Simulation summary

- 2H-LiNbS2 (P63/mmc), (11-20) surface, 8.3 Å film: PBE ionization energy 4.05 eV
- CrNbO4 (I-4m2), (100) surface, 7.7 Å film: LDA largest spin moment on one atom 2.253 μB
- ordered Mg0.6Zn0.4O (C2/m): PBE (remark: doubtful) hole mass (harmonic mean over directions) 0.996 m_e
- rock-salt tin arsenide: PBE lattice constant a 5.807 Å, density 6.567 g/cm³, mean distance to the nearest neighbour 2.904 Å, mean distance from As to its 6 nearest neighbours 2.904 Å; vs lab value: a = 5.725 Å (rock salt)
- (001) ordered TiGe0.5Si1.5 surface (P2/c), d_slab = 6.4 Å: PBE work function 3.88 eV
- Mo3SnW4S16 (P-6m2): PET-MAD-S 1.6 (machine-learned potential) (remark: doubtful: it includes the strain energy of another functional's geometry) formation energy -0.78 eV/atom
- (100) CdAu2NaGe2 surface (Imm2), d_slab = 6.4 Å: PBEsol work function 4.01 eV
- BaSe2 (C2/c), (010) surface, 12.0 Å film: PBE ionization energy 3.78 eV